{"compound": "amorphous In-Ga-Zn-O (In:Ga:Zn = 1:1:4)", "system": "O atom (bonded to 1 In and 2 Ga; 3.18 Å from the defect) at an O vacancy (charge +2; the missing O was bonded to 1 In, 1 Ga and 1 Zn; nearest metals In at 2.3 Å, Zn at 2.5 Å, Ga at 2.7 Å, In at 3.4 Å and In at 3.5 Å)", "method": "r²SCAN", "remark": "such values missed their lab check; a learned potential made the glass", "¹⁷O quadrupole coupling C_Q (eQV_zz/h) [MHz]": 4.62, "EFG asymmetry parameter η": 0.71}